gas-phase dissociative ionization e⁻ + SnMe3(NiPr2) → SnMe3⁺ + NiPr2 + 2 e⁻
functional: PBE0-D3(BJ)//ωB97X-D3(BJ)
remark: not checked against measurements
0 K thermochemical threshold energy: 8.81 eV